Simulation summary

With r2SCAN+rVV10, we obtain for a t-HfO2 (001) slab in vacuum (P42/nmc, 6 cation layers) (orientation given for a 3.6 × 3.6 × 5.2 Å bulk cell, 1 × 2 nitrogen atoms replacing 1 × 3 oxygen atoms per 25 Å² cell on each face) (remark: not checked against measurements; the film left that phase as it relaxed, and what it became depends on the search) a half the slab's total excess 2D stress along the 5.04 Å lattice vector (tensile positive) of -1.11 N/m, a half the slab's total excess 2D stress perpendicular to the 5.04 Å lattice vector (tensile positive) of -0.95 N/m and an absolute off-diagonal in-plane component of the excess stress tensor per face, with one axis along the 5.04 Å cell edge of 4.94 N/m.

With r2SCAN+rVV10, we obtain for a free-standing (101) film of 8 cation layers cut from polar orthorhombic (Pca21) Hf0.5Zr0.5O2 (polar axis c, Hf and Zr in alternate planes, with 1 × (O replaced by 2 F) on each face per 37 Å² cell) (remark: not checked against measurements; includes the effect of the field from its faces' net charge; it may have no barrier to the lower form; only metastable) a half the slab's total excess 2D stress along the 5.04 Å lattice vector (tensile positive) of -2.69 N/m, a half the slab's total excess 2D stress perpendicular to the 5.04 Å lattice vector (tensile positive) of 1.30 N/m and an absolute off-diagonal in-plane component of the excess stress tensor per face, with one axis along the 5.04 Å cell edge of 0.47 N/m.